First-principles data

With revPBE+SOC, we obtain for AlGaAs₂ [P3m1] a mh* (harmonic average over directions) of 0.172 mₑ.
Calculations on SnMgO₂ [P2₁/m] (-0.5% uniaxial strain along [010]) with r²SCAN0 yield a computed Eg of 3.47 eV.
With SCAN, we obtain for CuNiRu [I4mm] (remark: doubtful: it includes the strain energy of another functional's geometry) a formation energy of 0.21 eV/atom.
Calculations on Cd₂SbPTe₆ [Cm] with PBEsol+D3(BJ) (remark: doubtful: it includes the strain energy of another functional's geometry) yield a formation energy of 0.03 eV/atom.
Calculations on VSn₂Se₃Te₃ [P3m1] with PBE+D3(BJ) yield a volume of 25.6 Å³/atom.
Calculations on Y₂NiO₄ [I4/mmm] with r²SCAN+rVV10 yield a magnetic moment of 0.28 μB/atom.
With PBE, we obtain for Sn2Ge2SeTe3 [Cm] (-0.75% uniaxial strain along [001]) (remark: doubtful: the gap is so narrow that the bands may be inverted) a mh* (harmonic average over directions) of 0.291 mₑ.
With PBE+D3(BJ), we obtain for MoSTe [R3m] a volume of 20.1 Å³/atom.
With r2SCAN, we obtain for HfTi₂O₅ [Cm] (-2.4% biaxial strain in the (001) plane) a computed Eg of 0.00 eV.
With rSCAN, we obtain for SnSiO4 [C2] (remark: doubtful) a mh* (harmonic average over directions) of 6.914 mₑ.
With MEAM (force field), we obtain for Ni₆CoMn [R-3m] (at 8 GPa) a volume of 10.7 Å³/atom.
With SevenNet-0 (machine-learned potential), we obtain for Ni₇Co₂Fe₂Mn [Amm2] (remark: without LO-TO splitting) a highest optical phonon frequency at Γ of 286 1/cm.
With PET-OMAD-S (machine-learned potential), we obtain for CuKO [I4/mmm] a second-order elastic constant C44 of 8.68 GPa, a Hill-averaged Poisson ratio of 0.290, a longitudinal wave speed cL in a polycrystal of 4.087 km/s, a polycrystalline shear wave velocity of 2.222 km/s and a Debye temperature derived from elastic moduli of 275.4 K.
With PET-OMat-S (machine-learned potential), we obtain for AuLa₃ [P6₃/mmc] a volume of 30.4 Å³/atom.
With PBE+D3(BJ), we obtain for TlSbO2 [P4mm] (-0.75% biaxial strain in the (001) plane) an εzz (z normal to the (001) plane) of 0.867 %.
Calculations on PtMoTi₂ [Fm-3m] with SCAN (remark: doubtful) yield a density of states within about 0.2 eV of the Fermi energy of 0.263 states/eV per atom.
Calculations on CoMnB₂ [I-4m2] with PBE yield a density of states within about 0.2 eV of the Fermi energy of 0.623 states/eV per atom, a spin polarisation near the Fermi level of 27.46 % and a max. atomic spin moment ms of 1.679 μ_B.
With PET-OMat-S (machine-learned potential), we obtain for La3In4Cl [I4/mcm] (-1.5% biaxial strain in the (100) plane) a volume of 27.9 Å³/atom.
Calculations on Pd₂TaScSi₂ [R3m] with GW (G₀W₀@PBEsol) yield a computed lowest direct band-gap energy E_dir of 1.604 eV.
With PET-MAD-S 1.6 (machine-learned potential), we obtain for Cd₂SSe [P6₃mc] a volume of 27.0 Å³/atom.
With r2SCAN, we obtain for beta-AlLi [Fd-3m] (at 7.5 GPa) a volume of 14.1 Å³/atom.
Calculations on Al₄SiO₈ [C2/m] (at 1.5 GPa) with CHGNet 0.3.0 (machine-learned potential) yield a volume of 9.7 Å³/atom.
With PBE, we obtain for empressite (AgTe) (-3.6% biaxial strain in the (001) plane, other dimensions held) an electron band mass of 0.14 mₑ.
With PBEsol, we obtain for GaBAsSb [R3m] (on the lattice of InBAsSb) a computed lowest direct band-gap energy E_dir of 0.290 eV.